Computed values

initially clean TiN(100) with 5.6 H atoms added per nm², recoil ejection of TiH from the surface, kick along the outward normal to the group TiH as a whole with ligands that it shared with its neighbours, which has 4 Ti-N and 3 H-Ti bonds to the surface and whose Ti lies 2.37 Å below the highest atom, 0.71 nm² cell at 0 K, one trajectory after a recoil of 9.044 eV | r2SCAN molecular dynamics | Δz(TiH, t = 8.8 fs): 0.510 Å | Δz(TiH, t = 19.3 fs): 1.06 Å | Δz(TiH, t = 29.8 fs): 1.55 Å | Δz(TiH, t = 41.78 fs): 2.02 Å | Δz(TiH, t = 57.89 fs): 2.53 Å | Δz(TiH, t = 77.25 fs): 3.09 Å